Simulation summary

Calculations on the H$_{i}$-H$_{i}$ associate in baddeleyite-type HfO$_2$ (net spin 0 μB at charge 0 and 1 μB at charge -1) with HISS + one-dimensional multiphonon theory with HSE06 coupling (remark: one charge is never the lowest (negative U); one vibration describes it poorly; from an extrapolated curve; such values missed their lab check badly, and real capture can be far faster) yield a direct non-radiative multiphonon capture cross-section for electrons at 300 K, defect initially in charge state 0 of 3.9e-21 cm².
With DD-r²SCAN + one-dimensional multiphonon theory with HSE06 coupling, we obtain for the point defect Mn$_{Ga}$ in InGaZnO$_4$ [P2/m, monoclinic] (with its cations ordered, net spin 4 μB at charge 0 and 5 μB at charge -1) (remark: other routes probably dominate; such values missed their lab check badly, and real capture can be far faster) a direct NMP hole capture cross section, 300 K, charge state -1 of 1.6e-22 cm².
Calculations on the point defect Tc$_{Si}$ in zinc-blende Si$_{0.5}$Ge$_{0.5}$ (an ordered alloy, net spin 2 μB at charge +1 and 1 μB at charge 0) with DD-r²SCAN + one-dimensional multiphonon theory with HSE06 coupling (remark: other routes probably dominate; such values missed their lab check badly, and real capture can be far faster) yield a direct NMP hole capture cross section, 300 K, charge state 0 of 1.1e-19 cm².
With HSE06 + one-dimensional multiphonon theory, we obtain for the point defect F$_{C}$ in 4H-SiC (on the quasi-cubic site of C, net spin 1 μB at charge +2 and 0 μB at charge +1) (remark: one charge is never the lowest (negative U); such values missed their lab check badly, and real capture can be far faster) a direct NMP hole capture cross section, 300 K, charge state +1 of 8.7e-18 cm², a direct NMP hole capture cross section, 150 K, charge state +1 of 1.8e-18 cm², a direct NMP hole capture cross section, 450 K, charge state +1 of 1.6e-17 cm², a direct multiphonon rate coefficient for hole capture at T = 300 K into the defect with initial charge q = +1 of 8e-11 cm³/s and a thermal activation energy of σ$_p$ near 300 K, hole capture by the defect in charge state +1 of 0.05 eV.
Calculations on Cd on Ga's site next to a vacancy of N in wurtzite GaN [P63mc] (net spin 0 μB at charge +2 and 1 μB at charge +1) with HISS + one-dimensional multiphonon theory with HSE06 coupling (remark: one charge is never the lowest (negative U); from an extrapolated curve; other routes probably dominate; such values missed their lab check badly, and real capture can be far faster) yield a direct non-radiative multiphonon capture cross-section for electrons at 300 K, defect initially in charge state +2 of 4.2e-23 cm².
With DD-r²SCAN + one-dimensional multiphonon theory with HSE06 coupling, we obtain for the Vac$_{Si}$-O$_{i}$ associate in diamond cubic Si [Fd-3m, cubic] (net spin 0 μB at charge 0 and 1 μB at charge -1) (remark: such values missed their lab check badly, and real capture can be far faster) a direct non-radiative multiphonon capture cross-section for electrons at 300 K, defect initially in charge state 0 of 1.3e-15 cm².
Calculations on the point defect Te$_{O}$ in monoclinic Ga$_2$O$_3$ (on the O site with 3 Ga neighbours at a mean 1.91 Å, net spin 0 μB at charge +2 and 1 μB at charge +1) with DD-r²SCAN + one-dimensional multiphonon theory with HSE06 coupling (remark: a lower electronic state was found; one charge is never the lowest (negative U); one vibration describes it poorly; from an extrapolated curve; other routes probably dominate; such values missed their lab check badly, and real capture can be far faster) yield a direct non-radiative multiphonon capture cross-section for electrons at 300 K, defect initially in charge state +2 of 2.7e-16 cm².
With HISS + one-dimensional multiphonon theory with HSE06 coupling, we obtain for the point defect C$_{N}$ in beta-Si$_3$N$_4$ [P6$_3$/m, hexagonal] (on the N site with 3 Si neighbours at a mean 1.74 Å, net spin 1 μB at charge 0 and 0 μB at charge -1, in a metastable form at charge 0) (remark: from an extrapolated curve; other routes probably dominate; such values missed their lab check badly, and real capture can be far faster) a direct NMP hole capture cross section, 300 K, charge state -1 of 3.4e-18 cm².